Al2O3 covered by largely disordered Re3Y, interfacial oxygen 2 nm⁻² by r2SCAN (remark: a learned potential made the glass; this method failed its lab check) => effective work function 3.583 eV